Computed values

Q: What does PW91 give for TaAu3 [Fm-3m] (remark: doubtful: the cell and its end members may not have kept one structure)?
A: The energy of mixing from Ta and Au in the Im-3m structure is 33.56 meV/atom.